First-principles data

c-elemental silicon, C-Cl pair (C_Si–Clᵢ), charge -1, Cs but nearly C3v symmetry, atom: the defect's C, with 3 Si as neighbours by r2SCAN meta-GGA -> single-atom spring constant k_max along the stiffest direction with all other atoms clamped 19.1 eV/Å², intermediate principal value of the onsite force-constant tensor Φii (all other atoms clamped) 18.9 eV/Å², on-site force constant along the softest direction (all other atoms fixed) 7.71 eV/Å²
rhombohedral lanthanum aluminium oxide, N-vacancy pair (N_O–V_La), charge +2, C1 symmetry, atom: the defect's N, with 2 O and 1 La as neighbours by r2SCAN meta-GGA (remark: the structure may be metastable in r2SCAN; further local modes may be missing) -> single-atom spring constant k_max along the stiffest direction with all other atoms clamped 47.5 eV/Å², intermediate principal value of the onsite force-constant tensor Φii (all other atoms clamped) 39.3 eV/Å², on-site force constant along the softest direction (all other atoms fixed) 7.57 eV/Å²
monoclinic zirconium(IV) oxide, C-Ta pair (C_O–Ta_Zr), charge -1, at a 4-fold site of O, C1 symmetry, atom: the defect's C, with 1 Ta, 3 Zr and 3 O as neighbours by r2SCAN meta-GGA -> single-atom spring constant k_max along the stiffest direction with all other atoms clamped 30.5 eV/Å², intermediate principal value of the onsite force-constant tensor Φii (all other atoms clamped) 17.0 eV/Å², on-site force constant along the softest direction (all other atoms fixed) 14.6 eV/Å²
alpha-quartz silicon(IV) oxide (#154), Al-Al pair (Al_Si–Al_Si), charge -1, C1 symmetry, atom: the defect's Al, with 4 O as neighbours by r2SCAN meta-GGA -> single-atom spring constant k_max along the stiffest direction with all other atoms clamped 34.7 eV/Å², intermediate principal value of the onsite force-constant tensor Φii (all other atoms clamped) 32.7 eV/Å², on-site force constant along the softest direction (all other atoms fixed) 21.2 eV/Å²
hafnium zirconate (#7), H-H pair (Hᵢ–Hᵢ), polar orthorhombic phase, Hf and Zr in alternate (001) planes, charge 0, C1 symmetry, atom: the other of the defect's two H, with 1 H, 1 Zr and 2 Hf as neighbours by r2SCAN meta-GGA -> single-atom spring constant k_max along the stiffest direction with all other atoms clamped 35.0 eV/Å², intermediate principal value of the onsite force-constant tensor Φii (all other atoms clamped) 4.49 eV/Å², on-site force constant along the softest direction (all other atoms fixed) 1.71 eV/Å², harmonic zero-point energy difference (H minus D) 77 meV
monoclinic HfO2 (P21/c), Nb on Hf's site next to interstitial N, charge 0, at a 3-fold site of O, C1 symmetry, atom: the defect's N, with 1 O, 1 Nb and 2 Hf as neighbours by r2SCAN meta-GGA (remark: the structure may be metastable in r2SCAN) -> single-atom spring constant k_max along the stiffest direction with all other atoms clamped 32.6 eV/Å², intermediate principal value of the onsite force-constant tensor Φii (all other atoms clamped) 16.7 eV/Å², on-site force constant along the softest direction (all other atoms fixed) 9.20 eV/Å²
3C-gallium monophosphide, Zn-H pair (Zn_Ga–Hᵢ), charge 0, C3v symmetry, atom: the defect's H, with 1 P and 1 Zn as neighbours by r2SCAN meta-GGA -> single-atom spring constant k_max along the stiffest direction with all other atoms clamped 21.6 eV/Å², intermediate principal value of the onsite force-constant tensor Φii (all other atoms clamped) 0.61 eV/Å², on-site force constant along the softest direction (all other atoms fixed) 0.60 eV/Å², harmonic zero-point energy difference (H minus D) 57 meV
zircon-type hafnium(IV) silicate, H-H pair (Hᵢ–Hᵢ), charge 0, C2 symmetry, atom: the other of the defect's two H, with 1 H and 1 Hf as neighbours by r2SCAN meta-GGA -> single-atom spring constant k_max along the stiffest direction with all other atoms clamped 37.6 eV/Å², intermediate principal value of the onsite force-constant tensor Φii (all other atoms clamped) 3.81 eV/Å², on-site force constant along the softest direction (all other atoms fixed) 2.54 eV/Å², harmonic zero-point energy difference (H minus D) 75 meV